Calculated properties

Formula  Space group  Theory  Result
triclinic C9H10Cl2CuN2  P-1, no. 2  r²SCAN+rVV10  ratio of bulk to shear moduli (K/G) 2.35; v_l 3.40 km s⁻¹; v_t 1.77 km s⁻¹; mean sound speed 1.98 km s⁻¹; Debye temperature T_D 266 K; minimal lattice thermal conductivity (k_min) 0.78 W/m-K
triclinic Tl3Fe2Br8  P1, no. 1  HSE06  computed band gap 1.7 eV
hexagonal SrPd6Ga4  P-6m2, no. 187  r²SCAN  interband contribution to ε_2 at 0.5 eV 67; interband contribution to ε_2 at 0.75 eV 53; interband contribution to ε_2 at 1 eV 29; interband contribution to ε_2 at 1.25 eV 34; interband contribution to ε_2 at 1.5 eV 25; interband contribution to ε_2 at 2 eV 15
Ti2RhIrSb2  Pm  r²SCAN  ⟨V_Bader⟩(Ti) 10.9 Å³; ⟨V_Bader⟩(Rh) 21.7 Å³; ⟨V_Bader⟩(Ir) 24.6 Å³; ⟨V_Bader⟩(Sb) 23.3 Å³